Simulation summary

crystal & symmetry & system & method & remark & result & measured \\
\hline
ZnLi$_{2}$GeS$_{4}$ & Fmm2, #42 & - & DFT (PBEsol) & - & calculated density 2.998 g/cm^3; mean NN distance 2.281 Å & ZnLi2GeS4 (α, orthorhombic): density = 2.922 g/cm³ (calculated from X-ray cell) \\
monoclinic C$_5$H$_{10}$N$_2$Te$_2$ & C2/c & at a pressure of 6 GPa & r2SCANh & - & calculated band-gap energy 1.71 eV & - \\
tetragonal Ti$_5$Ni$_4$Pt & P4/mmm & - & PET-OMat-S (machine-learned potential) & without LO-TO splitting & maximum zone-center phonon frequency (no LO-TO splitting) 255 cm-1 & - \\
MgZnSe2 & P-6m2 & - & HSE03 & - & calculated band-gap energy 0.83 eV & - \\
ZnIn3AsTe4 & P1 & P1 order with 39% unlike pairs & hybrid DFT (HSE06) & - & configurational energy relative to the ordered P1 structure containing 50% unlike pairs 8.032 meV atom⁻¹ & - \\
cubic Ag$_{12}$In$_3$Bi & Im-3m & - & BLYP & doubtful: the k-mesh, or the interpolation on it, may be too coarse & near-Fermi-level density of states (DOS, window half-width ≈ 0.4 eV) 0.307 states/eV per atom & - \\
orthorhombic La$_2$PtNi & Pmc2$_1$ & - & DFT (r2SCAN) & - & calculated density 9.169 g/cm^3; mean NN distance 2.923 Å; length of lattice vector a 4.501 Å; lattice constant b 5.716 Å; length of lattice vector c 7.484 Å; mean bond length between the Ni site and its 9 nearest neighbours 3.017 Å & - \\
rhombohedral Ca$_2$SrUO$_6$ & R-3 & - & TASK & doubtful & harmonic mean of the directional hole effective masses 2.354 mₑ & - \\
tetragonal HfCoGe$_2$ & P4/nmm & - & DFT (r2SCAN) & - & length of lattice vector a 3.773 Å; length of lattice vector c 8.773 Å; calculated density 10.18 g/cm^3; mean NN distance 2.536 Å & - \\
Fe3B & Pnma & -1% biaxial strain in the (010) plane & DFT (PBEsol) & - & near-Fermi-level density of states (DOS, window half-width ≈ 0.4 eV) 1.020 states/eV per atom; spin polarization around the Fermi energy 11.60 %; maximum site-projected spin moment 2.023 μ_B; strain energy 2.041 meV atom⁻¹; mean in-plane normal stress in the tension-positive convention -3.687 GPa & - \\
hexagonal Ga$_2$InB$_3$N$_6$ & P-62m & - & rev-vdW-DF2 & doubtful: it relaxed to a cell whose proportions differ from the given one's by over 8% & effective mass of electrons 0.60 mₑ & - \\
BiSb$_3$SeTe$_5$ & - & freestanding sheet, +4% in-plane uniaxial strain perpendicular to the shortest lattice vector & HSE06@PBE & - & calculated band-gap energy 0.91 eV & - \\
orthorhombic YSc$_3$Sb$_3$Te & Immm & Immm ordering, 42% unlike pairs & PET-OMat-S (machine-learned potential) & - & energy difference ΔE with respect to the Amm2 ordered configuration 0.011 meV atom⁻¹ & - \\
cubic K$_2$PdH$_6$ & Fm-3m & - & hybrid DFT (HSE06) & - & ΔH$_f$ -0.28 eV/atom & - \\
rhombohedral GdCuAl$_4$Ge$_2$ & R-3m & - & DFT (r2SCAN) & - & atomic volume 18.9 Å3/atom & - \\
In3GaSe4 & R3m & - & rev-vdW-DF2 & - & atomic volume 28.6 Å3/atom & - \\